formula	symmetry	method	remark	reciprocal of the direction-averaged inverse hole effective mass [mₑ]
Li2TiSe3	Imm2	mTASK	doubtful	1.832